{"formula": "amorphous SiO2 with 4.1 OH per nm²", "case": "tetrakis(ethylmethylamido)hafnium adsorbed on a full inhibitor layer of trimethoxy(propyl)silane (bound by Si(nPr)(OMe)3 + H* → SiC5H13O2* + CH4O; 2.8 per nm²), less one molecule per cell,, 1.45 nm² cell, gas at 10 Pa", "xc": "transition-state theory on rev-vdW-DF2//r2SCAN+rVV10", "remark": "not checked against measurements; crowded by its periodic images; one patch of a glass that a learned potential made; the slab has a lower form; with estimated vibrations", "lg θ_eq for molecular adsorption at 250 °C, with no reactions considered": -7.7}
{"formula": "Ta at a (101̄1)[12̄10] STGB in hcp Ru", "case": "substitutional at Ru site, 7.6 solute atoms/nm²", "xc": "PBEsol + Landauer transport", "remark": "the same calculation in r2SCAN missed its lab check on pure metals' clean boundaries; may not be converged", "ΔRA relative to the clean boundary [fΩ m²]": 0.422, "specific resistance [fΩ m²]": 0.705, "R̄ [%]": 53.3, "specific Landauer conductance (per unit area) [×10¹⁵ S/m²]": 0.7558}
{"formula": "gas-phase dissociative ionization e⁻ + Ti(C5Me5)(OMe)2 → Ti(OMe)2⁺ + C5Me5 + 2 e⁻", "xc": "B2GP-PLYP-D3(BJ)//ωB97X-D3(BJ)", "remark": "not checked against measurements", "0 K thermochemical threshold energy [eV]": 10.37}
{"formula": "β-Si₃N₄ (0001) with surface densities of 6.0 nm⁻² for NH₂ and 6.0 nm⁻² for NH", "case": "F atom (bonded to Hf; one of 2 alike) of intact adsorbed HfF4, coverage 0.67 × 10¹⁴ cm⁻²", "xc": "r2SCAN+rVV10", "interatomic distance between bonded F and Hf atoms [angstrom]": 1.89, "height h above the top non-H atom of the adsorbate-free slab [angstrom]": 3.5}
{"formula": "capacitor at V = 0 (film: wurtzite GaN (0001), both electrodes: TiC (111) with Ti termination)", "case": "8-cation-layer monodomain film, abrupt interfaces, NaCl-type TiC strained to match", "xc": "LDA on r2SCAN+rVV10 geometries", "remark": "the same calculation in HSE06 missed its lab check; a band edge is near the Fermi level in r2SCAN+rVV10, so carriers may spill into the film; in GaN, electron barriers came out too high and hole barriers too low", "electron SBH at the interface on the tail side of the polarization vector [eV]": -0.02, "n-type SBH (polarization into the interface) [eV]": 0.77, "hole barrier height for polarization directed away from the interface [eV]": 1.99, "Schottky barrier for holes Φ_Bp (P toward the contact) [eV]": 1.19}
{"formula": "gas-phase dissociation TaMeCl4 → TaMeCl3 + Cl", "xc": "PBE0-D3(BJ)//ωB97X-D3(BJ)", "remark": "not checked against measurements", "bond strength (BDE, 0 K) [eV]": 3.85}
{"formula": "hydroxylated monoclinic HfO2(-111), with 2.3 terminal OH and 2.3 bridging OH per nm²", "case": "Cl atom (bonded to B, and to Hf of the surface; one of 2 alike) of intact adsorbed BCl3, coverage 0.76 per nm²", "xc": "HSE06 ΔSCF on r2SCAN+rVV10 geometries", "remark": "its lab check passed, but had no case like this; a bond of the surface opens", "E_B(Cl 2p3/2) (adsorbate-free surface E_vac = 0, calibrated to one experimental line) [eV]": 204.13}
{"formula": "amorphous mixed oxide of indium, gallium and zinc in the atomic proportions 1:4:1", "case": "Ga atom (with a share of the trapped electrons; neighbours O at 1.90, 1.91 and 1.98 Å; nearest metal Ga at 2.67 Å; 1.31 Å from the defect) at an O vacancy (charge 0; the missing O was bonded to 1 In and 2 Ga; nearest metals Ga at 1.3 Å, Ga at 1.7 Å, In at 2.5 Å, Ga at 3.1 Å and Ga at 3.4 Å)", "xc": "r2SCAN", "remark": "not checked against measurements; a learned potential made the glass; with the core hole its sign may differ", "initial-state Ga 1s core-level shift (CLS) from the mean Ga binding energy in the defect-free film [eV]": 0.37, "ΔE_B(Ga 1s, initial state) with respect to the same site in the defect-free cell [eV]": 0.17}